DFT results

1. tetragonal ReWMo2O12 [I4mm], +2.4% uniaxial strain along [001], other dimensions held: PBEsol average nearest-neighbor distance 1.817 Å, shortest O–neighbor distance in the first coordination shell 1.730 Å, distance from oxygen to the furthest atom in its first coordination sphere 1.916 Å
2. cubic TiPtAl2 [Fm-3m], on the lattice of TiNiAl2: PBE average nearest-neighbor distance 2.642 Å, mean bond length between the Pt site and its 8 nearest neighbours 2.642 Å
3. trigonal ZrMoN2 [P3m1], on the lattice of TiMoN2: r2SCAN average nearest-neighbor distance 1.929 Å, mean bond length between the Zr site and its 4 nearest neighbours 2.022 Å
4. trigonal KAu3O2 [P-3m1]: PBE average nearest-neighbor distance 2.329 Å, unit-cell edge length a 6.123 Å, lattice parameter c 4.667 Å, mean bond length between the K site and its 18 nearest neighbours 3.823 Å